ordered Al₀.₅In₁.₅SSe₂ [Cm]
functional: PET-MAD-S 1.6 (machine-learned potential)
wavenumber of the lowest-lying optical phonon at the Brillouin zone centre (negative if imaginary): 38.60 cm^-1

KCuCl₂ [I4̄2d]
functional: hybrid DFT (HSE06)
wavenumber of the lowest-lying optical phonon at the Brillouin zone centre (negative if imaginary): 43.75 cm^-1

LaScPt₂ [Amm2]
functional: DFT-PBEsol
wavenumber of the lowest-lying optical phonon at the Brillouin zone centre (negative if imaginary): 59.65 cm^-1

LaFe2Si2 [I4/mmm]
functional: WC
wavenumber of the lowest-lying optical phonon at the Brillouin zone centre (negative if imaginary): 153.3 cm^-1